Computed values

Ti(OiPr)4 adsorbed on Si0.5Ge0.5(100)-(2×1), with one Cl on each dimer atom (coverage 0.41 per nm², intact) was studied in r²SCAN+rVV10 (remark: one random arrangement of the alloy; at best metastable, as a reacted form is lower in r2SCAN+rVV10), where its shortest nonbonded distance from adsorbate Ti to surface Cl equals 3.84 Å and its largest change in Ti-O bond length on adsorption equals -0.013 Å.